First-principles data

* WNb2TaS8 (R3m, #160), Cl(S) (site 5 of 8), 1/24 substitution: r2SCAN+D3(BJ) substitution energy E_sub -0.57 eV